TASK run on interstitial H near the interface of amorphous La2O3 on amorphous SiO2, 3.1 Å into the amorphous La2O3 from interface 1, bonded to 1 La + 1 O at charge +1, bonded to 3 La at charge -1 (remark: one site in one model; a metastable level in HSE06; the H stays a proton, with its electrons on the stack's own atoms; the same calculation in HSE06 missed its lab check) finished: (+1/0) charge transition level above the VBM of amorphous La2O3 = 3.83 eV, (0/-1) charge transition level above the VBM of amorphous La2O3 = 1.58 eV